KHBr₂ (space group R-3m), -2.4% uniaxial strain along [1-100] by r²SCAN => calculated direct band gap 5.250 eV
Ba₃PtO₄ (space group I4/mmm) by DD-r2SCANH => calculated direct band gap 3.486 eV
Rb₂KTlBr₄ (space group P2/m) by HSE => calculated direct band gap 4.677 eV
B₄N₃P (space group Cm), -0.5% biaxial strain in the (001) plane by B1WC => calculated direct band gap 1.944 eV
CdZnSn2O6 (space group R3), on the lattice of CoZnSn2O6 by HSE => calculated direct band gap 3.504 eV
CaCdSn₃O₈ (space group Cm), on the lattice of SrCaSn3O8 by B3LYP => calculated direct band gap 3.710 eV
Ca₄Nb₂S₉ (space group P6₃/m) by HSE => calculated direct band gap 2.478 eV
ordered Cd₀.₈Zn₀.₂Te (space group R3m) by AM05 => calculated direct band gap 0.769 eV [experiment: Cd0.8Zn0.2Te (alloy, F-43m): optical gap 1.57 eV (300 K, transmission cut-on energy, optical transmission)]